First-principles data

gas-phase abstraction Pt(MeCp)(CH3)3 + O → Pt(cyclo[C(CH2)CHCHCHCH])(CH3)3 + OH
functional: ωB97X-D3(BJ)
charge on Pt in the first product from Hirshfeld population analysis: 0.49 e
new O–H bond length in the second product: 0.98 Å
Mayer bond order of the new O-H bond in the second product: 0.99
Hirshfeld (stockholder) charge on the second product's O atom: -0.17 e